Simulation summary

formula & symmetry & functional & remark & E_mix (ref. Cu2MnSnS4 and Cu2MnPtS4, both I-42m) [meV per atom] \\
\hline
Cu4Mn2SnPtS8 & Amm2 & MACE-MPA-0 (machine-learned potential) & doubtful & 0.926 \\